Calculated properties

- Si(111):H with one H per top Si, etch step (*Si)SiBr3 + Br(g) → *Si• + SiBr4(g) (Br• breaking the last Si-Si back bond), in-plane supercell area: 1.15 nm2: rev-vdW-DF2//r²SCAN+rVV10 (remark: r2SCAN+rVV10 missed its lab check on barriers; a barrierless path may exist; its electronic state is in doubt; semilocal DFT tends to lower or remove radicals' barriers) E_a from the adsorbed state 0.28 eV, transition-state energy relative to the adsorbed products 1.09 eV, E_a,overall (largest rise from any state to a later one, incl. desorption) 0.39 eV
- amorphous Si3N4 with F and NH surface densities of 4.3 and 4.3 nm⁻², respectively, reaction F* + BuSH → SBu* + HF (BuSH = butanethiol), 1.16 nm² periodic slab model: HSE06-D3(BJ)//r²SCAN+rVV10 (remark: r2SCAN+rVV10 missed its lab check on barriers; its edge-sharing tetrahedra may be unusually reactive; one patch of a glass that a learned potential made; the slab has a lower form) activation barrier relative to the adsorbed state 1.87 eV, E_TS relative to the separated reactants 1.07 eV
- methylated amorphous SiO2 with 2.8 Si-CH3/nm² and 1.4 OH/nm² (model of SiOCH), reaction O-H* + HfCpCl3 → O-HfCl3* + CpH (HfCpCl3 = trichloro(cyclopentadienyl)hafnium), 1.45 nm² periodic slab model: optB88-vdW//r²SCAN+rVV10 (remark: r2SCAN+rVV10 missed its lab check on barriers; one patch of a glass that a learned potential made; the slab may have a lower form) activation barrier relative to the adsorbed state 1.06 eV, E_TS relative to the separated reactants 0.19 eV
- chlorine-terminated Si(001)-2×1 surface, reaction Ge2H6(g) + Cl* → GeH3* + GeH3Cl(g) (exchange with a surface group; the two bonds swap partners) at a surface Ge atom next to Ge, 2.36 nm² simulation cell: ωB97M-V//r²SCAN+rVV10 (remark: not checked against measurements) E_a from the adsorbed state 2.15 eV, E_TS relative to separated reactants 1.87 eV, energy barrier of the reverse surface reaction, from adsorbed products 2.36 eV
- clean molybdenum (110) surface, reaction NH3 → NH2* + H* (dissociative adsorption), 1.12 nm² simulation cell: RPBE//r²SCAN+rVV10 (remark: r2SCAN+rVV10 missed its lab check on barriers) E_a from the adsorbed state 0.93 eV, E_TS relative to separated reactants 0.26 eV, activation energy of the reverse reaction 1.46 eV
- otherwise H-terminated 4H-SiC(000-1) with bilayer steps, reaction SiH3* + H* → SiH2* + H2(g) (elimination from an adsorbed fragment; the group's H leaves with the other site's H) at an atom of a step's edge and the lower terrace's nearest (Si-SiH3 and C-H), 2.62 nm² simulation cell: RPBE//r²SCAN+rVV10 (remark: not checked against measurements) forward reaction barrier, E_a,fwd 3.11 eV, energy barrier of the reverse surface reaction, from adsorbed products 2.37 eV